Computed values

The vacancy-Be pair (Vac(As)–Be(Al)) in AlAs (charge +2, atom: As with 1 Be at 2.21 Å and 3 Al at 2.45 to 2.48 Å, 2.2 Å from the defect) was studied in PBEsol ΔSCF on r2SCAN geometries (remark: such values missed their lab check; one k-point can split like atoms by about 0.3 eV), where its As 3d core-level shift (CLS) referenced to the ideal bulk crystal equals 0.39 eV.

Within HSE06 ΔSCF on r2SCAN geometries, Ag on Ga's site in CuAu-I ordered InGaAs2 (P-4m2) (In and Ga in alternate (001) planes (the real alloy is mostly random), charge -2, atom: As with 1 Ga at 2.41 Å, 1 Ag at 2.55 Å and 2 In at 2.58 Å, 2.5 Å from the defect) (remark: such values missed their lab check; one k-point can split like atoms by about 0.3 eV) is found to have an As 3d core-level shift (CLS) referenced to the ideal bulk crystal of -0.92 eV.